Simulation summary

crystal, system, functional, remark, result
a-SiO₂ (4.1 OH/nm²), "C atom (in C2H6NSb; bonded to 3 H and N; one of 2 alike) of the adsorbed product of the step O-H* + O-Sb(NMe2)2* → (O)2Sb(NMe2)* + HNMe2 (earlier: Sb(NMe2)3 binds at O-H and loses NMe2 as HNMe2), θ = 0.69 nm⁻²", HSE06 ΔSCF on r2SCAN+rVV10 geometries, "not checked against measurements; one small patch, and a learned potential made the glass; the surface is metastable, as it has a lower form; the product may have lower forms; less sure, as electrons probably drifted into a level that the hole pulls down", core-level C 1s binding-energy shift (relative to C bonded to 3 H and N in gaseous Sb(NMe2)3) 0.20 eV
pristine monoclinic HfO₂(-111), "C atom (bonded to 3 H and N; C-N 1.46 Å) of intact adsorbed Zr(NMe2)4, θ = 0.76 nm⁻²", r2SCAN ΔSCF on r2SCAN+rVV10 geometries, not checked against measurements, "shift in C 1s binding energy from C bonded to 3 H and N in gas-phase Zr(NMe2)4 (mean over 8 atoms) -0.03 eV; initial-state part of the C 1s shift (relative to C bonded to 3 H and N in gaseous Zr(NMe2)4, a mean over 8 such atoms) 1.34 eV; final-state (screening) part of the C 1s shift relative to C bonded to 3 H and N in gaseous Zr(NMe2)4, a mean over 8 such atoms -1.37 eV"